DFT results

Task: estimate the r2SCAN+rVV10 result for the reaction Si-O + H2 → Si-H + H-O of one molecule with one Si-O bond in non-crystalline Si$_4$O$_5$N$_2$ (transition state of attack on Si bonded to 3 O and 1 N at one representative 1.62 Å bond, displacing O bonded to 2 Si at 124° to that bond) (remark: a learned potential made the glass; the attacked bond doesn't fully break).
Answer: magnitude of the imaginary frequency with all other glass atoms fixed 877 1/cm, distance between the attacked Si and the leaving O 1.79 angstrom, interatomic distance from the attacked Si center to the attacking H of the reacting molecule 1.65 angstrom, H–H separation between the attacking and transferring atoms of the molecule 1.23 angstrom and separation between the departing oxygen and the hydrogen being transferred 1.08 angstrom

Task: estimate the r2SCAN+rVV10 result for the reaction Te-O + NH3 → Te-NH2 + H-O of one molecule with one Te-O bond in amorphous TeO2 (at one 1.95 Å bond picked for a low transition state, with the attacked Te bonded to 4 O, and the leaving O to 2 Te at an angle of 134° to the bond, at the transition state) (remark: a learned potential made the glass; leaves out any barrier to the bond's final parting).
Answer: magnitude of the imaginary frequency with all other glass atoms fixed 652 1/cm, distance between the attacked Te and the leaving O 2.32 angstrom, interatomic distance from the attacked Te center to the N of the reacting molecule 2.10 angstrom, N(molecule)–H(transferred) distance 1.32 angstrom and separation between the departing oxygen and the hydrogen being transferred 1.15 angstrom

Q: What does r2SCAN+rVV10 give for the reaction P=O + HCl → P(Cl)-OH of one molecule with one P=O bond in B- and P-doped silica glass with B:P:Si = 3:2:14 (simulated as Si$_{28}$B$_6$P$_4$O$_{75}$) (at one 1.45 Å bond picked for a low transition state, with the attacked P bonded to 4 O, and the double bond's O to 1 P, at the transition state) (remark: the glass is a bond-switching model; the highest of 2 saddles)?
A: The magnitude of the imaginary frequency with all other glass atoms fixed is 35 1/cm, the distance from the attacked P to the double bond's O is 1.56 angstrom, the interatomic distance from the attacked P center to the Cl of the reacting molecule is 2.62 angstrom, the Cl(molecule)–H(transferred) distance is 3.84 angstrom and the double-bond O···transferred H distance is 0.98 angstrom.

Q: What does r2SCAN+rVV10 give for the reaction Zn-O + NH3 → Zn-NH2 + H-O of one molecule with one Zn-O bond in non-crystalline InGaZnO$_4$ (at one 1.97 Å bond picked as typical, with the attacked Zn bonded to 5 O, and the leaving O to 1 Ga, 1 Zn and 1 In at angles of 99° and 126° to the bond, at the transition state) (remark: a learned potential made the glass; other bonds change too; the attacked bond doesn't fully break)?
A: The magnitude of the imaginary frequency with all other glass atoms fixed is 353 1/cm, the distance between the attacked Zn and the leaving O is 2.03 angstrom, the interatomic distance from the attacked Zn center to the N of the reacting molecule is 2.56 angstrom, the N(molecule)–H(transferred) distance is 1.53 angstrom and the separation between the departing oxygen and the hydrogen being transferred is 1.09 angstrom.

Q: What does r2SCAN+rVV10 give for the reaction Si-O + CH3OH → Si-OCH3 + H-O of one molecule with one Si-O bond in phosphosilicate glass (PSG) with P:Si = 1:8 (Si$_{32}$P$_4$O$_{74}$ model) (TS structure for a 1.62 Å scissile bond chosen as representative, where the attacked silicon has 4 O ligands and the leaving oxygen binds 2 Si at 131° to the bond) (remark: the glass is a bond-switching model)?
A: The magnitude of the imaginary frequency with all other glass atoms fixed is 395 1/cm, the distance between the attacked Si and the leaving O is 2.04 angstrom, the interatomic distance from the attacked Si center to the O of the reacting molecule is 1.76 angstrom, the O(molecule)–H(transferred) distance is 1.30 angstrom and the separation between the departing oxygen and the hydrogen being transferred is 1.11 angstrom.

Q: What does r2SCAN+rVV10 give for the reaction Si-OH + CH3OH → Si-OCH3 + H2O of one molecule with one Si-OH bond in OH-containing amorphous SiO$_2$ (OH/Si molar ratio 1/6, cell composition Si$_{36}$O$_{75}$H$_6$) (at one 1.61 Å bond picked as typical, with the attacked Si bonded to 4 O, and the leaving O to 1 H and 1 Si at an angle of 122° to the bond, at the transition state) (remark: the glass is a bond-switching model; the highest of 2 saddles)?
A: The magnitude of the imaginary frequency with all other glass atoms fixed is 105 1/cm, the distance between the attacked Si and the leaving O is 2.60 angstrom, the interatomic distance from the attacked Si center to the O of the reacting molecule is 1.65 angstrom, the O(molecule)–H(transferred) distance is 1.93 angstrom and the separation between the departing oxygen and the hydrogen being transferred is 0.97 angstrom.

Q: What does r2SCAN+rVV10 give for the reaction Ge-Se + NH3 → Ge-NH2 + H-Se of one molecule with one Ge-Se bond in non-crystalline GeSe$_2$ (TS structure for a 2.4 Å scissile bond chosen as representative, where the attacked germanium has 4 Se ligands and the leaving selenium binds 2 Ge at 101° to the bond) (remark: a learned potential made the glass; the highest of 2 saddles; a higher saddle may lie on the way)?
A: The magnitude of the imaginary frequency with all other glass atoms fixed is 159 1/cm, the distance between the attacked Ge and the leaving Se is 4.43 angstrom, the interatomic distance from the attacked Ge center to the N of the reacting molecule is 1.85 angstrom, the N(molecule)–H(transferred) distance is 2.25 angstrom and the separation between the departing selenium and the hydrogen being transferred is 1.48 angstrom.

Q: What does r2SCAN+rVV10 give for the reaction Si-Si + CH3OH → Si-OCH3 + H-Si of one molecule with one Si-Si bond in a-Si:H supercell of composition H$_{12}$Si$_{108}$ (hydrogen atomic fraction 10%) (at one 2.43 Å bond picked for a low product, with the attacked Si bonded to 4 Si, and the leaving Si to 4 Si at angles of 62°, 91° and 119° to the bond, at the transition state) (remark: a learned potential made the glass; other bonds change too; a higher saddle may lie on the way)?
A: The magnitude of the imaginary frequency with all other glass atoms fixed is 867 1/cm, the r(Si_attacked···Si_leaving) is 2.47 angstrom, the interatomic distance from the attacked Si center to the O of the reacting molecule is 2.72 angstrom, the O(molecule)–H(transferred) distance is 1.24 angstrom and the separation between the departing silicon and the hydrogen being transferred is 1.96 angstrom.

Q: What does r2SCAN+rVV10 give for the reaction Si-H + HBr → Si-Br + H2 of one molecule with one Si-H bond in hydrogenated amorphous silicon carbon nitride (SiCN:H) with 21 at.% H (model composition Si$_{46}$N$_{32}$C$_{26}$H$_{28}$) (at one 1.5 Å bond picked as typical, with the attacked Si bonded to H at 1.50, C at 1.82, C at 1.84 and C at 1.88 Å, and the leaving H to 1 Si, at the transition state) (remark: the glass is a bond-switching model; other bonds change too)?
A: The magnitude of the imaginary frequency with all other glass atoms fixed is 344 1/cm, the distance between the attacked Si and the leaving H is 1.80 angstrom, the interatomic distance from the attacked Si center to the Br of the reacting molecule is 3.36 angstrom, the Br(molecule)–H(transferred) distance is 1.92 angstrom and the separation between the leaving and transferred hydrogen atoms is 0.83 angstrom.

Task: estimate the r2SCAN+rVV10 result for the reaction Ca-O + NH3 → Ca-NH2 + H-O of one molecule with one Ca-O bond in amorphous CaMgSi2O6 (at one 2.44 Å bond picked as typical, with the attacked Ca bonded to 5 O, and the leaving O to 1 Si, 1 Mg and 2 Ca at angles of 90°, 95° and 123° to the bond, at the transition state) (remark: a learned potential made the glass; other bonds change too; a higher saddle may lie on the way).
Answer: magnitude of the imaginary frequency with all other glass atoms fixed 208 1/cm, distance between the attacked Ca and the leaving O 2.99 angstrom, interatomic distance from the attacked Ca center to the N of the reacting molecule 2.32 angstrom, N(molecule)–H(transferred) distance 1.69 angstrom and separation between the departing oxygen and the hydrogen being transferred 1.09 angstrom

Task: estimate the r2SCAN+rVV10 result for the reaction Si-O + H2 → Si-H + H-O of one molecule with one Si-O bond in non-crystalline La$_2$Si$_2$O$_7$ (transition state, 1.61 Å bond chosen as representative, attacked SiO_4 site, leaving O bound to 1 Si and 2 La at 100° and 143° to the reacting bond) (remark: a learned potential made the glass; the attacked bond doesn't fully break).
Answer: magnitude of the imaginary frequency with all other glass atoms fixed 1114 1/cm, distance between the attacked Si and the leaving O 1.71 angstrom, interatomic distance from the attacked Si center to the attacking H of the reacting molecule 1.74 angstrom, H–H separation between the attacking and transferring atoms of the molecule 1.16 angstrom and separation between the departing oxygen and the hydrogen being transferred 1.15 angstrom

Task: estimate the r2SCAN+rVV10 result for the reaction B-N + H2S → B-SH + H-N of one molecule with one B-N bond in sp²-bonded a-BN (at the transition state for one representative 1.42 Å B–N bond, attacked B coordinated by 3 N, leaving N by 3 B at 102° and 115° to that bond) (remark: the glass is a bond-switching model; the attacked bond doesn't fully break).
Answer: magnitude of the imaginary frequency with all other glass atoms fixed 1362 1/cm, distance between the attacked B and the leaving N 1.51 angstrom, interatomic distance from the attacked B center to the S of the reacting molecule 2.22 angstrom, S(molecule)–H(transferred) distance 1.63 angstrom and separation between the departing nitrogen and the hydrogen being transferred 1.36 angstrom

Task: estimate the r2SCAN+rVV10 result for the reaction Si-CH3 + CH3OH → Si-OCH3 + CH4 of one molecule with one Si-CH3 bond in OSG network (SiCOH) of composition Si$_{22}$C$_{22}$O$_{33}$H$_{66}$ with as many CH3 groups as silicon atoms (activated complex formed at one 1.86 Å bond taken as typical, where the attacked silicon bonds to 2 O and 2 C and the departing carbon to 3 H and 1 Si, making angles of 110°, 111° and 112° with the bond) (remark: the glass is a bond-switching model).
Answer: magnitude of the imaginary frequency with all other glass atoms fixed 1040 1/cm, distance between the attacked Si and the leaving C 2.21 angstrom, interatomic distance from the attacked Si center to the O of the reacting molecule 1.90 angstrom, O(molecule)–H(transferred) distance 1.28 angstrom and separation between the departing carbon and the hydrogen being transferred 1.33 angstrom

Task: estimate the r2SCAN+rVV10 result for the reaction Mg-O + NH3 → Mg-NH2 + H-O of one molecule with one Mg-O bond in non-crystalline MgSiO$_3$ (one representative 1.96 Å bond, the attacked magnesium having 4 O neighbours and the leaving O having 1 Si and 3 Mg neighbours at 90°, 95° and 156° from the bond, at the transition state) (remark: a learned potential made the glass; other bonds change too; the attacked bond doesn't fully break).
Answer: magnitude of the imaginary frequency with all other glass atoms fixed 636 1/cm, distance between the attacked Mg and the leaving O 2.60 angstrom, interatomic distance from the attacked Mg center to the N of the reacting molecule 2.17 angstrom, N(molecule)–H(transferred) distance 2.06 angstrom and separation between the departing oxygen and the hydrogen being transferred 0.98 angstrom